Within GGA-PBE, Ca3GeSe4 in Pm-3m, no. 221 is found to have a calculated Eg of 0.75 eV. Within LDA, SrSbO3 in Pm-3m, no. 221 is found to have a calculated Eg of 0.00 eV. Li2BiNbO6 in R3, no. 146 (ε_biax = -1% in the (0001) plane) was studied in PBE0@PBE, where its calculated Eg equals 3.83 eV. Within BLYP, ZrTaTi2Si4 in Pmmm, no. 47 (-3.6% biaxial strain in (100), no Poisson relaxation) is found to have a calculated Eg of 0.00 eV. Within LAK, GaCu2InO4 in P2/m, no. 10 is found to have a calculated Eg of 0.86 eV. Experimentally, BP (F-43m) has a band gap of 2.1 eV (zincblende, 300 K). zinc-blende BP in F-43m was studied in GW (G₀W₀@PBE), where its calculated Eg equals 1.94 eV. Pb3Cd2Se5 in C2/m (+2% biaxial strain in the (001) plane, other dimensions held) was studied in HSE06@PBE, where its calculated Eg equals 0.97 eV. In the lab, CuBr (F-43m) shows a band gap of 2.94 eV (cubic, 300 K, direct). Within GW (G₀W₀@LDA), gamma-CuBr is found to have a calculated Eg of 1.38 eV. As measured, Zn0.8Mg0.2O (alloy, wurtzite, P63mc) has an optical gap of 3.75 eV (film, 300 K, nominal composition, Mg fraction 0.1725 by EDX, Tauc plot of absorption). MgZn4O5 in C2/m was studied in HSE06@PBE, where its calculated Eg equals 3.24 eV. Within PBE0@PBE, In2GaAlO6 in R3 is found to have a calculated Eg of 4.41 eV. Within HSE06@PBE, Li6Se2ClI in P4/mmm, no. 123 is found to have a calculated Eg of 4.19 eV. GeMo3C3Sn in P3m1, no. 156 (at p = 20 GPa) was studied in GGA-PBE, where its calculated Eg equals 0.00 eV. Within GGA-PBE, Ta5C2N3 in R-3m (at 8 GPa) is found to have a calculated Eg of 0.00 eV. Within HSE06@PBE, Hf2SiN4 in I-42d, no. 122 (keeping the Ge2SiN4 lattice) is found to have a calculated Eg of 2.46 eV. Ge3Si13 in Pm was studied in PBE0@PBE, where its calculated Eg equals 1.76 eV. Within HSE, Sc2Ge2O5 in P-3m1, no. 164 is found to have a calculated Eg of 1.69 eV. Sb5AlAs6 in P-4m2, no. 115 (at p = 6 GPa) was studied in GGA-PBEsol, where its calculated Eg equals 0.00 eV. Within GW (G₀W₀@PBE), CuAgB2H8 in P3m1 is found to have a calculated Eg of 3.75 eV. ZrTiSi4 in F222, no. 22 (ε_biax = +0.8% in the (001) plane) was studied in LDA, where its calculated Eg equals 0.00 eV. When CdCr2S4 (spinel, Fd-3m) is measured, the optical gap is 1.6 eV (300 K, approximate). spinel CdCr2S4 in Fd-3m, no. 227 (ferromagnetically ordered) was studied in HSE, where its calculated Eg equals 1.82 eV. Within GGA-PBEsol, Sr2WO4 in I4/mmm, no. 139 is found to have a calculated Eg of 0.00 eV. As measured, Li2ZrTeO6 (R3) has a band gap of 4.06 eV. Li2ZrTeO6 in R3, no. 146 was studied in PBE0, where its calculated Eg equals 5.32 eV. Within HSEsol, MoCrO5S in Pm, no. 6 (ε_biax = -1.5% in the (001) plane) is found to have a calculated Eg of 2.14 eV. InGa2Sb3 in I-4m2, no. 119 (ε_biax = +2.4% in the (100) plane) was studied in r²SCAN (remark: doubtful), where its calculated Eg equals 0.00 eV. BiRuAl2O6 in R3 was studied in LAK, where its calculated Eg equals 0.00 eV. In the lab, SiC (P63mc) shows a band gap of 3.33 eV (2H, indirect). Within HSE, 2H-SiC in P63mc (started as wurtzite) is found to have a calculated Eg of 3.18 eV. PtNi3Pd2Si2 in Pm, no. 6 was studied in GGA-PBE, where its calculated Eg equals 0.00 eV. PbPt2O3 in Cmmm, no. 65 was studied in GGA-PBEsol, where its calculated Eg equals 0.00 eV. InGa3S4 in P3m1 was studied in rev-vdW-DF2, where its calculated Eg equals 1.16 eV. HfCo2PdSi4 in Pm, no. 6 (ε_biax = -2.25% in the (010) plane) was studied in GGA-PBEsol, where its calculated Eg equals 0.00 eV. Within PBEsol0, Al2NP in R3m, no. 160 is found to have a calculated Eg of 0.82 eV. Experimentally, HfO2 (phase not stated) has a band gap of 5.68 eV. HfO2 in P-3m1, no. 164 was studied in HSE06@PBE, where its calculated Eg equals 6.30 eV.